With MACE-MPA-0 (machine-learned potential), we obtain for ordered Al2Te0.5Se2.5 [No. 5] a lowest q = 0 optical phonon frequency ν_opt (minus sign if imaginary) of 75.20 1/cm.

Calculations on SnTiBr6 [No. 12] with LDA yield a calculated energy band gap of 0.53 eV.

Calculations on Zr2Nb2CN [No. 156] with WC yield a density of states within about 0.2 eV of the Fermi energy of 0.684 states/eV per atom.

With HISS, we obtain for ordered Mg0.2Cd0.4Zn0.4O [No. 8] an average volume per atom of 13.2 Å³/atom.

With r²SCAN, we obtain for Ba3FeTa2O9 [No. 164] an average volume per atom of 13.7 Å³/atom.

Calculations on C20H16Br2 [No. 2] (at 6 GPa) with HSE06+D3 yield a CBM effective mass of 1.07 mₑ.

Calculations on Ta6FeP2 [P-62m] (+3.38% shear strain between [1-100] and [11-20]) with r2SCAN+SOC yield a calculated energy band gap of 0.00 eV.

Calculations on YScTl2Se4 [P-1] (P2/m order) with r²SCAN yield an average volume per atom of 27.7 Å³/atom.

Calculations on chalcopyrite CdGeP2 [I-42d] (I-4 order) with PET-OMAD-S (machine-learned potential) yield a total energy with respect to the I-42d-ordered phase of 0.000 meV/atom.

With HSE06, we obtain for NaSbV4O12 [No. 2] (+3% biaxial strain in the (001) plane, other dimensions held) a calculated E_g^dir of 2.597 eV.

Calculations on V5MoC4 [No. 83] with SevenNet-l3i5 (machine-learned potential) yield an incompressibility of 226 GPa.

Calculations on Mg2Cu [No. 225] with AM05 (remark: doubtful: it includes the strain energy of another functional's geometry) yield a relative energy E_rel (reference: P-3m1 structure) of 8.09 meV/atom.